Calculated properties

crystal & system & functional & remark & result \\
\hline
In-Ga-Zn oxide (amorphous, 3:1:1 metal atomic ratio) & O atom (bonded to 2 In, 1 Ga and 1 Zn at 1.96 to 2.28 Å), pristine structure from quench run 8 & HSE06 on r2SCAN geometries & such values missed their lab check; a learned potential made the glass & quadrupole coupling C_Q of ¹⁷O -1.28 MHz \\
La substituting for Hf at the (101) twin boundary in monoclinic HfO2 & charge state q = -1, one solute per 0.82 nm² of boundary & DFT (PBEsol) & not checked against measurements; no finite-size charge correction & segregation energy from a substitutional site in bulk HfO2 (negative if bound) (most stable site) -0.78 eV \\
F occupying the oxygen site in a-Ga2O3 & 3-fold O site, pre-defect bonds to Ga of 1.90/1.90/1.98 Å & DFT (r2SCAN) & a learned potential made the glass; not checked against measurements; one site in one model & Fermi level, counted upwards from the conduction band minimum, at which the ion takes two electrons and parts into a neutral O vacancy and a distant ion (charge +1) 0.38 eV \\
Mo(110) with half a monolayer of O adsorbed at three-fold hollows in a (2×1) pattern & C atom (bonded to H and 2 C; one of 5 alike) of intact adsorbed PhSH, at a coverage of 0.89/nm² & RPBE ΔSCF on r2SCAN+rVV10 geometries & not checked against measurements & core-level C 1s binding-energy shift (relative to C bonded to H and 2 C in gaseous PhSH, a mean over 5 such atoms, after adding the adsorbate-free surface's work function) -0.88 eV \\
thermal ALD of CuAl2 on Al/Cu-terminated θ-CuAl2(101) from Cu(hfac)(cod), then Al(N(CH3)2)3, then H2 & doses: 10 Pa for 2 s then 100 Pa for 10 s then 100 Pa for 10 s, with 5 s purges, cod: 1,5-cyclooctadiene, hfac: hexafluoroacetylacetonate & a mean-field microkinetic model on RPBE//rev-vdW-DF2 (worse than guessing on published processes) & this model missed its lab check; the precursor already loosens a ligand as it lands; the model has no sink for the precursor's carbon, so any that stays limits growth; saturation is unsure, as dense layers rebuild the surface; no growth of CuAl2, with solid Al2O3 favoured; that may be false, as this functional puts deposition too far uphill & net Al growth per cycle (300 °C) 0.00 atoms/nm²; net Cu growth per cycle (300 °C) 0.00 atoms/nm² \\
c-Si & (Au_Si–Bi_Si) defect complex, total magnetization (μB): 3 for q = +1, 2 for q = 0, metastable minimum for q = 0 & HISS & the spin is unsure & mass-weighted displacement ΔQ between the charge states (+1/0) 1.28 amu^½ Å; largest displacement of an atom between the charge states (+1/0) 0.06 Å \\
the aqueous cleavage of the Si-Br bond of Si(SiH3)3-Br (a cluster model of silicon after a halogen's etch) by OH⁻ & 3 further explicit waters, etchant at 1 mol/L, direct path with no adduct & ωB97M-V/SMD//B3LYP-D4 & this method missed its lab check; rough, as its top isn't a saddle & Gibbs energy barrier at 25 °C (largest rise from the reactants or any minimum reached first) 30.7 kJ/mol; log10 of the Eyring rate per bond in s⁻¹ (25 °C, 1 mol/L of etchant) 7.4; log10 of the second-order Eyring rate constant per bond in L mol⁻¹ s⁻¹ (25 °C, dilute limit) 7.4 \\
CH3CH(CH3)OH/Rh(111) with 1.9 EtCp nm⁻² preadsorbed & in-plane cell area 1.57 nm² & rev-vdW-DF2 & - & longest C-C bond length within the adsorbate 1.52 Å; C-O bond length within the adsorbate 1.45 Å \\